Computed values

[rev-vdW-DF2] single-layer MoS2 stacked on polar single-layer CuGaP2Se6, 2×2 on 1×1, polar layer lattice-matched by strain and polarized toward MoS2, contact on its copper side (remark: not checked against measurements): conduction-band offset (CBO) of MoS2 with respect to the polar layer = 0.337 eV, conduction band edge Ec of MoS2 with respect to the vacuum level beneath the polar layer = -4.575 eV
[r2SCAN+rVV10] polar orthorhombic (Pca21) ZrO2 with Al on 18.8% of the cation sites and compensating vacancies on 4.69% of the O sites, stress-free, one quasi-random Zr26Al6O61 cell (remark: not checked against measurements; the polar phase is strongly distorted): unit-cell parameter a = 5.209 Å, lattice parameter b = 5.010 Å, c = 5.052 Å
[HSE06-D3(BJ)//r2SCAN+rVV10 with a ωB97M-V cluster correction] Si(110) slab with the remaining surface sites capped by H atoms, reaction SiH2CH3* + H* → SiH2* + CH4(g) (elimination from an adsorbed fragment; the group's CH3 leaves with the other site's H) at two bonded surface atoms (Si-SiH2CH3 and Si-H), 1.25 nm² surface cell (remark: not checked against measurements; the path's product lies well above the lowest): reaction energy (to the adsorbed products, before desorption) = 2.47 eV
[PBE0-D3(BJ)/SMD//B3LYP-D4] Si(NH2)3(N(CH3)2) + H2O → CH3(NHCH3) + Si(OH)(NH2)3 (in water), 1 molar in pure water, molecules treated as undissociated, explicit solvent omitted (remark: checked against only a few measurements): change in Gibbs energy on reaction at 25 °C = -65.8 kJ/mol
[r2SCAN+rVV10] bare Mo(110), Mo(CO)6 adsorbed on a full inhibitor layer of 2,2,6,6-tetramethyl-3,5-heptanedione (enol) (bound by Hthd → C11H19O2* + ½ H2; 1.3 per nm²), less one molecule per cell,, 1.54 nm² cell (remark: the adsorbed molecule has taken so much charge that it has all but reacted): nearest-neighbor distance from the molecule's C to surface Mo = 2.02 Å, vertical distance of the precursor's Mo above the undisturbed layer's highest heavy atom = -2.1 Å, net Bader charge of the adsorbed molecule = -3.71 e
[r2SCAN-D4//ωB97X-D3(BJ)] polar dissociation of an isolated CHClBr2 molecule to CClBr2⁺ and H⁻ by electron impact (remark: not checked against measurements): Eth (thermochemical, 0 K) = 10.90 eV
[r2SCAN+rVV10] porous low-k organosilicate glass (SiCOH) with two methyl groups per three Si atoms (simulated as Si27C18O45H54), one CH4 molecule, most stable site in a single supercell, center 2.55 Å from the nearest unperturbed host atom, shortest guest–host distance d(H–H) = 2.34 Å, static (remark: the glass is a bond-switching model): QTAIM charge of the molecule = 0.00 e, internuclear distance of the longest bond in the molecule = 1.093 Å, max. atomic displ. (host atoms) = 0.42 Å, glass deformation energy E_def = 0.03 eV
[ωB97M-V/C-PCM//B3LYP-D4] oxidation of the Ge–Si bond in the SiGe cluster model Ge(SiH3)(OH)2-SiH3 by H2O2 in aqueous solution, 2 more waters included explicitly, 1 mol dm⁻³ etchant, oxidation proceeds stepwise (remark: this method missed its lab check): reactant-complex free energy at 25 °C, referenced to the free reactants = 14.2 kJ/mol, Gibbs free energy change from the isolated reactants to the first intermediate, in which the bond remains intact, at 25 °C = 86.2 kJ/mol, Gibbs energy of the second intermediate relative to the separated reactants (with the bond whole, 25 °C) = 65.0 kJ/mol, Gibbs energy of the third transition state relative to the separated reactants (Ge-O forms, Ge-Si breaks, O-O breaks and 3 H transfers, 25 °C) = 82.3 kJ/mol, ΔG of the product complex vs. separated reactants (25 °C) = -448.9 kJ/mol
[DFT-LDA] parallel bilayer InSe sliding from the AbbA BccB to the AbbA CaaC configuration, biaxial strain of -1%, stacking sequence read from the bottom up, capital letters denote anions (remark: not checked against measurements): 2D elastic tensor component C11 of one layer = 61.5 N/m, 2D elastic tensor component C12 of one layer = 18.7 N/m
[DD-RSH-CAM] ZnInGaO4 (IGZO) (R3m, rhombohedral), Ga-site Sr (Sr_{Ga}) (remark: a lower state may be missing; a further charge may be stable; this method missed its lab check): lowest thermodynamically stable charge state = -1 e
[harmonic transition-state theory on rev-vdW-DF2] the reaction CH2C(O)CHCO* → CH2C(CH)O* + CO* on Rh(111) (remark: this method missed its lab check on barriers): log10 kf(200 °C) in s⁻¹ = 5.4, log10 kf(300 °C) in s⁻¹ = 6.9, log10 kf(400 °C) in s⁻¹ = 7.9, log10 of the reverse rate constant in s⁻¹ at 300 °C, per site at unit coverages = 3.0
[ωB97M-V without VV10//ωB97X-D3(BJ)] gaseous IrCp(py), name: (cyclopentadienyl)(pyridine)iridium: magnitude of the dipole moment = 3.54 D
[r²SCAN] polar Pca2₁ phase of Hf0.5Zr0.5O2 with 6.25 cat.% Ce, uniform switching through the tetragonal structure, (001) film, ε_biax = 0%, one quasirandom Hf15Zr15Ce2O64 cell (remark: not checked against measurements): transition-state energy for polarization switching, relative to the initial polar state = 53.8 meV per formula unit, end-point energy difference of the switching path (final minus initial) at fixed dopant arrangement = 2.9 meV per formula unit, switched charge density along c divided by two (Ps) = 49.2 μC/cm²
[rev-vdW-DF2 on r2SCAN+rVV10 geometries] organosilicate glass (SiCOH) with one methyl group to three Si (modelled as Si30C10O55H30), reaction Si-O + NH3 → Si-NH2 + H-O of one molecule with one Si-O bond, at one 1.62 Å bond picked as typical, with the attacked Si bonded to 4 O, and the leaving O to 2 Si at an angle of 137° to the bond (remark: barely checked against measurements; the glass is a bond-switching model; probably about 0.2 eV too low, to judge by coupled cluster on molecules): TS energy (relative to the isolated molecule and bare glass) = 1.58 eV, energy barrier relative to the most stable pre-reaction complex at the bond = 1.80 eV
[binary-encounter-Bethe (BEB) theory on Hartree-Fock orbitals with an ωB97M-V threshold] gaseous GaCl(OiPr), name: chloro(isopropoxo)gallium (remark: not checked against measurements): maximum total EI cross section = 14.9 Å², electron energy E_max at peak ionization cross section = 78 eV
[r²SCAN] In-Ga-Zn oxide (amorphous, 4:2:3 metal atomic ratio), Zn atom (bonded to 5 O; to 4 O without the defect; 3.64 Å from the defect) at interstitial H (charge -1; as H on metal; nearest metals In at 1.7 Å, In at 2.1 Å, Zn at 2.9 Å, Ga at 3.0 Å and In at 3.1 Å) (remark: such values missed their lab check; a learned potential made the glass; usually not the lowest form at this charge): ⁶⁷Zn quadrupole coupling C_Q (eQV_zz/h) = 20.0 MHz, η (EFG) = 0.48